DFT results

## Hf at the Σ5 (001) twist grain boundary in fcc Cu, one solute atom per 0.64 nm²
DFT-PBEsol results
remark: the same calculation in r2SCAN missed its lab check; may depend strongly on the coverage
E_seg at the most favorable segregation site, relative to a substitutional site in bulk Cu (negative if bound): -0.71 eV

## amorphous Ga-Zn-O with Ga:Zn = 1:1, O atom (bonded to 3 Ga; to 2 Ga without the defect; 2.61 Å from the defect) at interstitial H (charge -1; as H on metal; nearest metals Ga at 1.5 Å, Zn at 2.1 Å, Ga at 2.7 Å, Zn at 2.9 Å and Ga at 3.1 Å)
LAK on r²SCAN geometries results
remark: such values missed their lab check; a learned potential made the glass; usually not the lowest form at this charge; the sign means little, as η is near 1
¹⁷O quadrupolar coupling constant C_Q: -2.94 MHz

## amorphous In-Ga-O with In:Ga = 1:5, H atom (neighbours Ga at 1.54 Å (which has 3 O), Ga at 2.02 Å (5 O); nearest O at 2.32 and 2.46 Å) at an O vacancy holding one H (charge 0; as H on metal; the missing O was bonded to 3 Ga; nearest metals Ga at 1.9 Å, Ga at 1.9 Å, Ga at 2.5 Å, Ga at 3.3 Å and Ga at 3.5 Å)
HSE06 on r²SCAN geometries results
remark: not checked against measurements; a learned potential made the glass; this form is never the stable one in HSE06
¹H isotropic hyperfine parameter a: 3.8 MHz
principal hyperfine parameter A_ii of ¹H (smallest in magnitude): 2.5 MHz
¹H A-tensor principal value (middle by absolute value): 2.9 MHz
¹H A-tensor principal value (largest by absolute value): 6.2 MHz

## the aqueous conversion of [Sb(O2)(OH)5]²⁻ (octahedral, singlet, ligand bound by 1 O) to [SbO(HO2)(OH)4]²⁻ (octahedral, singlet, ligand bound by 1 O, protonated at O), balanced by liquid water; ligand, in any protonation state: peroxide
PBE0-D3(BJ)/SMD//B3LYP-D4 with no outer waters results
remark: not checked against measurements
ΔG°(25 °C): -1.5 kJ mol⁻¹

## Y substituting for Hf at the (-111) twin boundary in monoclinic HfO2, substituting for Hf 2.0 Å from the boundary plane, charge -1, one solute atom per 1.32 nm²
DFT-r2SCAN results
remark: not checked against measurements; no finite-size charge correction; the two grains differ in potential
bulk-to-segregation-site energy difference for the solute, substitutional in bulk HfO2 as reference (negative = exothermic segregation): -0.37 eV

## wurtzite AlN [P63mc], Li on Al's site next to Mg on Al's site, charge -1, spin 1, about Cs symmetry
DD-PBE0 on HSE06 geometries results
total spin population on the Al atoms: 0.01 electrons
total spin population on the Li atoms: 0.07 electrons
total spin population on the Mg atoms: 0.00 electrons
total spin population on the N atoms: 1.92 electrons

## reactant complex (RC) of the protolysis RuOF4(g) + HCOOH(g) → RuO(HCOO)F3(g) + HF(g), singlet
PBE0-D3(BJ)//ωB97X-D3(BJ) results
remark: not checked against measurements
H(298 K) − ΣH(free reactants, 298 K): -56.1 kJ mol⁻¹

## β-Si3N4(0001) surface with 6.0 F and 6.0 NH per nm², C atom (in C6H18N3Zr; bonded to 3 H and N; one of 6 alike) of reacted Zr(NMe2)4 (split into C6H18FN3Zr (with F from the slab, with no bond to the surface) and C2H6N (on Si)), coverage 0.67 per nm²
r²SCAN on r²SCAN+rVV10 geometries results
remark: other products may be lower
Bader effective charge of carbon in the ground state: 0.36 e
Bader charge of C with the core hole (hole charge included): -0.77 e
screening electrons gained by the adsorbate with the core hole (Bader count, which overstates charge transfer): 0.07
spread of initial-state C 1s binding-energy shifts over like sites (maximum minus minimum): 0.21 eV